First-principles data

SnGe4Se4Te (R3m) | HISS | calculated band-gap energy 0.48 eV
NaK2Br3 (I4/mmm) | PET-MAD-S 1.6 (machine-learned potential) (remark: without LO-TO splitting) | top zone-centre optical mode 141 cm^-1
RuSrBa$_2$S$_6$ (R$\bar{3}$) | PBEsol (remark: not the ground state) | ρ$_{calc}$ 4.371 g/cc | mean nearest-neighbour (NN) spacing 2.550 Å | a 7.398 Å | lattice parameter c 15.77 Å | average S-site bond length (first coordination sphere) 2.347 Å
TiNb3C3 (R3m) | r2SCAN | formation enthalpy -0.71 eV per atom
rock-salt NaCl (Fm-3m), +2.4% biaxial strain in the (110) plane | rSCAN | calculated band-gap energy 5.80 eV [observed: unstrained NaCl (rock-salt, Fm-3m): band gap 8.5 eV (approximate)]
Ga$_5$IrZr (P4/mmm) | LDA | electronic density of states near the Fermi level (within about 0.2 eV) 0.368 states/eV per atom
Ta$_3$C$_2$ (R$\bar{3}$m) | TM | calculated band-gap energy 0.00 eV
NbW$_4$Ta$_2$ (R$\bar{3}$m) | r2SCAN | volume per atom 16.6 A^3/atom
PbSiGe$_6$ (I$\bar{4}$), +3% biaxial strain in the (001) plane, other dimensions held | PET-OMAD-S (machine-learned potential) (remark: without LO-TO splitting) | top zone-centre optical mode 318 cm^-1
Cu$_4$Ru (I4/mmm) | PBEsol | ρ$_{0λ}$ within the basal plane 5.922 10⁻¹⁶ Ω m² | ρλ along the c-axis 12.14 10⁻¹⁶ Ω m² | Hill-averaged Poisson ratio 0.348 | polycrystalline longitudinal sound velocity 5.339 km s⁻¹ | polycrystalline transverse sound velocity 2.578 km s⁻¹ | θ$_D$^el 378.8 K
VP$_4$ (C2/c), -0.8% biaxial strain in the (100) plane | LDA | volume per atom 15.0 A^3/atom
Zr2MoAu (Fm-3m), +2% biaxial strain in the (001) plane | EAM (force field) | volume per atom 20.5 A^3/atom